At the PET-OMat-S (machine-learned potential) level, BaLaTi2N5 (space group P4/mmm) (+0.5% uniaxial strain along [001]) shows a cell volume per atom of 14.5 Å³/atom.
At the DFT-r2SCAN level, CaIn2SiO6 (space group Cc, monoclinic) shows an a-axis length of 10.78 Å, a b of 9.129 Å, a c of 5.585 Å, a crystallographic density D_x of 5.002 g cm⁻³, an avg. NN distance r_NN of 1.897 Å and a lattice angle β of the conventional cell of 108.0 deg.
At the OFR2 level, Al2Ni (space group I4/mcm, tetragonal) shows an electronic DOS in a window of about ±0.4 eV centered on the Fermi energy of 0.392 states/eV per atom.
According to rigid-ion Morse (force field), Sr2Ti3O8 (space group C2/m, monoclinic) has a cell volume per atom of 13.9 Å³/atom.
At the DFT-PBEsol level, B2 CuZr (+1.5% strain applied along the [111] axis) shows a cell volume per atom of 16.9 Å³/atom.
According to DFT-PBEsol, InAl3P2SbAs (space group Cm, monoclinic) (biaxially strained by +2% in the (100) plane) has a reciprocal of the direction-averaged inverse hole effective mass of 0.214 mₑ, a total energy per atom referenced to zero strain of 8.291 meV/atom and a mean in-plane stress σ_∥ (positive = tensile) of 2.772 GPa.
At the DFT-PBEsol level, ordered Hg0.25Mg0.75S (space group R3m, rhombohedral) shows a wavenumber of the lowest-lying optical phonon at the Brillouin zone centre (negative if imaginary) of 29.16 cm^-1.
According to PET-OMat-S (machine-learned potential), RbKCuAs (space group P21/m, monoclinic) has a wavenumber of the lowest-lying optical phonon at the Brillouin zone centre (negative if imaginary) of 52.46 cm^-1.